Compound & Case & Functional & Remark & Minimum bond distance r_min(Zn–O) [angstrom] & Longest Zn–O bond length [angstrom] \\
\hline
hydroxylated (0001) surface of wurtzite ZnO with 5.6 bridging OH groups per nm² & surface Zn atom (bonded to 4 O; 1.3 Å below the adsorbate-free surface's top heavy atom) beside the adsorbed product of the step OH* + N2H4 → NHNH2* + H2O, θ = 0.92 nm⁻² & r2SCAN+rVV10 & the slab has an unscreened polarization field; the product may have lower forms & 1.96 & 2.10 \\